Simulation summary

crystal; symmetry; case; theory; remark; result
MoIr2; I41/amd; (001)-oriented surface, 11.5 Å thick film; rev-vdW-DF2; doubtful: it includes the strain energy of another functional's geometry; surface energy σ 3.7 J m⁻²
Ti4FeNi; P4/mmm; (101)-oriented surface, 11.3 Å thick film; DFT-r2SCAN; -; "⟨dNN⟩ 2.461 Å; slab thickness d between the centres of the outermost atoms 10.60 Å; shortest interatomic distance 2.228 Å"
Y4InSeS2; I-4m2; -; DFT-HSE06; -; "longitudinal sound velocity vl (polycrystalline) 5.101 km/s; aggregate shear-wave velocity VS 2.963 km/s; θD from the mean sound velocity 339.4 K"
Ba5V5O14; P-3m1; substitutional Cr impurity at the vanadium site (Cr_V) (site 2 of 3), site fraction 1/5; DFT-r2SCAN; -; substitutional energy 1.0 eV
CaSbF6; R-3; -; DFT-PBEsol; doubtful: the cells may differ in a second way, such as a distortion that only some of them made, so their differences needn't come from the stated change; density of states N(E) averaged over approximately EF ± 0.2 eV 0.568 states/eV per atom
Co5CuAl6; Cmmm; (010)-oriented surface, 6.1 Å thick film; vdW-DF2; -; calculated energy gap 0.0 eV
HfZrVTe4Se2; P1; -; r2SCAN+D3(BJ); -; volume 27 Å3/atom
KNaCu2Te2; P-3m1; -; r2SCAN+SOC; -; average electron effective mass 0.13 m_e
Co3Cu; -; (11-20) film, ~7 Å slab cut parallel to {110} of the cubic parent structure, with Ag occupying the outermost Cu sites; AM05; -; calculated energy gap 0.0 eV
AgCr4AlS8; F-43m; -; SCAN+rVV10; not the ground state; maximum atom-resolved spin moment 2.996 μ_B
AgH3NBr; P21/m; (010)-oriented surface, 5.9 Å thick film; rev-vdW-DF2; -; ionization potential 5.3 eV
HfTiCu; P4/nmm; (110) surface, 8.6 Å film; r2SCAN+rVV10; -; vacuum work function 4.1 eV
Y4Sb3Bi; Pm-3m; neutral missing Y atom (VY) (next to 6 Sb), 32-atom host supercell, chemical potentials taken from the elemental phases; AM05; doubtful: it includes the strain energy of another functional's geometry; defect formation enthalpy ΔHf 4.7 eV
DyPd2Sn; Fm-3m; -; DFT-PBEsol; -; net spin moment 1.2 μB/atom
AgZn4In; F-43m; substitutional Cd impurity at the Zn site (CdZn), site fraction 1/16; r2SCAN+D3(BJ); doubtful; substitutional energy 0.2 eV
La2Cu3ZnAl4; P-4m2; neutral Al antisite on the La site (AlLa), 30-atom supercell; rMS-RPBEl; -; density of states N(E) averaged over approximately EF ± 0.4 eV 0.481 states/eV per atom